We ran DFT (PBEsol) on Mg3Cu6Al2Ga (C2/m) and found that its formation enthalpy is -0.1 eV atom⁻¹.